The reaction Ru(EtCp)2 → Ru(EtCp)* + EtCp* (Ru(EtCp)2 = bis(ethylcyclopentadienyl)ruthenium) at a full inhibitor layer of butyltrihydroxysilane (bound by Si(nBu)(OH)3 → SiC4H11O3* + ½ H2; 5.4 per nm²) on bare Cu(111) (1.48 nm² cell, gas at 10 Pa) was studied in transition-state theory on r2SCAN+rVV10 (remark: not checked against measurements; a surface atom is drawn up, over an unknown barrier; from a constrained structure, not a true saddle; the final products' energy is unknown; the reference layer relaxed to a lower form; with estimated vibrations), where its log10 of the net rate per site in s⁻¹, ignoring competing reactions (150 °C) equals -50.4, its log10 of the net rate per site in s⁻¹, ignoring competing reactions (250 °C) equals -40.9 and its log10 of the net rate per site in s⁻¹, ignoring competing reactions (350 °C) equals -34.4. Within transition-state theory on ωB97M-V//r2SCAN+rVV10, the reaction C4H11O3Si* + H* → Si(nBu)(OH)3 at a full inhibitor layer of butyltrihydroxysilane (bound by Si(nBu)(OH)3 + OH* → SiC4H11O3* + H2O; 4.2 per nm²) on amorphous HfO$_2$ surface with an OH density of 6.7 nm⁻² (surface cell area 1.19 nm²) (remark: r2SCAN+rVV10 missed its lab check on layers' densities and losses; one patch of a glass that a learned potential made; the loss may only thin the layer; the reference surface relaxed to a lower form) is found to have a log10 of the net rate per site in s⁻¹, ignoring competing reactions (150 °C) of -9.5, a log10 of the net rate per site in s⁻¹, ignoring competing reactions (250 °C) of -3.6, a log10 of the net rate per site in s⁻¹, ignoring competing reactions (350 °C) of 0.4 and a log10 of the net rate per site in s⁻¹, ignoring competing reactions (450 °C) of 3.3. Within transition-state theory on rev-vdW-DF2//r2SCAN+rVV10, the reaction [C6H6O3P]* + Ru(tmm)(CO)3 → [C6H6O3P]Ru(tmm)(CO)2* + CO (Ru(tmm)(CO)3 = tricarbonyl(trimethylenemethane)ruthenium) at a full inhibitor layer of phenylphosphonic acid (bound by PhPO3H2 → PC6H6O3* + ½ H2; 4.5 per nm²) on clean TiN(100) surface (supercell area 1.78 nm², p$_{gas}$ = 10 Pa) (remark: not checked against measurements; from a constrained structure, not a true saddle; its electronic state is in doubt; the final products' energy is unknown; with estimated vibrations) is found to have a log10 of the net rate per site in s⁻¹, ignoring competing reactions (150 °C) of -67.8, a log10 of the net rate per site in s⁻¹, ignoring competing reactions (250 °C) of -55.3 and a log10 of the net rate per site in s⁻¹, ignoring competing reactions (350 °C) of -46.8. The reaction O-H* + Ru(EtCp)2 → O-Ru(EtCp)* + EtCpH (Ru(EtCp)2 = bis(ethylcyclopentadienyl)ruthenium) at a full inhibitor layer of acetylacetone (enol) (bound by Hacac → C5H7O2* + H*; 0.7 per nm²) on amorphous SiO$_2$ surface with an OH density of 4.1 nm⁻² (supercell area 1.45 nm², p$_{gas}$ = 10 Pa) was studied in transition-state theory on ωB97M-V//r2SCAN+rVV10 (remark: not checked against measurements; one patch of a glass that a learned potential made; the slab has a lower form; with estimated vibrations), where its log10 of the net rate per site in s⁻¹, ignoring competing reactions (250 °C) equals -15.2 and its log10 of the net rate per site in s⁻¹, ignoring competing reactions (350 °C) equals -13.2. The reaction Ru(EtCp)2 → C14H17Ru* + H* (by C-H scission, on the surface's metal atoms; Ru(EtCp)2 = bis(ethylcyclopentadienyl)ruthenium) on W(110)-(2×1)-O (0.5 ML, threefold hollow sites) (supercell area 1.13 nm², p$_{gas}$ = 10 Pa) was studied in transition-state theory on r2SCAN+rVV10 (remark: this method missed its lab check on sticking probabilities; assumes that the H is carried off), where its log10 of the net rate per site in s⁻¹, ignoring competing reactions (150 °C) equals 4.2, its log10 of the net rate per site in s⁻¹, ignoring competing reactions (250 °C) equals 3.9, its log10 of the net rate per site in s⁻¹, ignoring competing reactions (350 °C) equals 3.4 and its log10 of the net rate per site in s⁻¹, ignoring competing reactions (450 °C) equals 2.9. Within transition-state theory on optB88-vdW//r2SCAN+rVV10, the reaction Ru(EtCp)2 → C14H17Ru* + H* (by C-H scission; Ru(EtCp)2 = bis(ethylcyclopentadienyl)ruthenium) at a full inhibitor layer of phenylphosphonic acid (bound by PhPO3H2 → PC6H6O3* + ½ H2; 1.9 per nm²), less one molecule per cell, on bare (0001) face of ruthenium (supercell area 1.57 nm², p$_{gas}$ = 10 Pa) (remark: not checked against measurements; with estimated vibrations) is found to have a log10 of the net rate per site in s⁻¹, ignoring competing reactions (150 °C) of 4.2, a log10 of the net rate per site in s⁻¹, ignoring competing reactions (250 °C) of 4.1 and a log10 of the net rate per site in s⁻¹, ignoring competing reactions (350 °C) of 4.1. Within transition-state theory on optB88-vdW//r2SCAN+rVV10, the reaction Hf(MeCp)2Me2 → C14H19Hf* + H* (by C-H scission; Hf(MeCp)2Me2 = dimethylbis(methylcyclopentadienyl)hafnium) on amorphous MoO3 with 4.1 OH per nm² (a model of molybdenum's native oxide) (1.46 nm² cell, gas at 10 Pa) (remark: r2SCAN+rVV10 missed its lab check on sticking probabilities; a higher saddle may lie on the way; an unconfirmed saddle; an upper limit; one patch of a glass that a learned potential made; other bonds change too; with estimated vibrations) is found to have a log10 of the net rate per site in s⁻¹, ignoring competing reactions (150 °C) of -9.2, a log10 of the net rate per site in s⁻¹, ignoring competing reactions (250 °C) of -7.8, a log10 of the net rate per site in s⁻¹, ignoring competing reactions (350 °C) of -7.1 and a log10 of the net rate per site in s⁻¹, ignoring competing reactions (450 °C) of -8.0. Within transition-state theory on r2SCAN+rVV10, the reaction Ru(cymene)(chd·H)* + H2 → RuH(cymene)* + chd·H2 on a-TiO$_2$ (4.1 OH nm⁻²) bearing O-Ru(cymene)(chd·H)* from O-H* + Ru(cymene)(chd) → O-Ru(cymene)(chd·H)* (supercell area 1.46 nm², p$_{gas}$ = 10 Pa) (remark: not checked against measurements; a lower path may exist; an approximate top, which may be no true saddle; one patch of a glass that a learned potential made) is found to have a log10 of the net rate per site in s⁻¹, ignoring competing reactions (150 °C) of -9.7, a log10 of the net rate per site in s⁻¹, ignoring competing reactions (250 °C) of -7.4, a log10 of the net rate per site in s⁻¹, ignoring competing reactions (350 °C) of -5.8 and a log10 of the net rate per site in s⁻¹, ignoring competing reactions (450 °C) of -4.6. The reaction [C6H5N]H* + Zr(NMe2)4 → [C6H5N]Zr(NMe2)3* + HNMe2 (Zr(NMe2)4 = tetrakis(dimethylamido)zirconium) at a full inhibitor layer of aniline (bound by aniline + OH* → C6H6N* + H2O; 2.3 per nm²), less one molecule per cell, on hydroxylated monoclinic ZrO2(-111), with 4.5 bridging OH per nm² (1.33 nm² cell, gas at 10 Pa) was studied in transition-state theory on optB88-vdW//r2SCAN+rVV10 (remark: not checked against measurements; with estimated vibrations), where its log10 of the net rate per site in s⁻¹, ignoring competing reactions (150 °C) equals -1.5, its log10 of the net rate per site in s⁻¹, ignoring competing reactions (250 °C) equals -0.8 and its log10 of the net rate per site in s⁻¹, ignoring competing reactions (350 °C) equals -2.0. The reaction SiMe2Cl2 → SiMe2Cl* + Cl* (with one of the surface's OH pulled off it and onto the Si in the product's settled form, so that the unit has no bond to the surface; SiMe2Cl2 = dichlorodimethylsilane) on amorphous Al$_2$O$_3$ surface with an OH density of 7.2 nm⁻² (supercell area 1.11 nm², p$_{gas}$ = 10 Pa) was studied in transition-state theory on HSE06-D3(BJ)//r2SCAN+rVV10 (remark: r2SCAN+rVV10 missed its lab check on sticking probabilities; a lower path may exist; a product has no bond to the surface, and might desorb; one patch of a glass that a learned potential made; the product can fall back, so it assumes a further step that takes 1 s; the slab has a lower form; with estimated vibrations), where its log10 of the net rate per site in s⁻¹, ignoring competing reactions (150 °C) equals -4.0, its log10 of the net rate per site in s⁻¹, ignoring competing reactions (250 °C) equals -3.4, its log10 of the net rate per site in s⁻¹, ignoring competing reactions (350 °C) equals -3.0 and its log10 of the net rate per site in s⁻¹, ignoring competing reactions (450 °C) equals -3.5.